HF/Ge(100) at a coverage of 3.1 HF per nm², starting from the clean p(2×2) buckled-dimer surface, simulation cell with a 1.28 nm² cross-section parallel to the surface; r2SCAN+rVV10 (remark: from a provisional projection); average F–Ge ICOHP of added F bonded to 1 Ge -6.80 eV; mean F-Ge bond order (ICOBI) for added F bonded to 1 Ge 0.67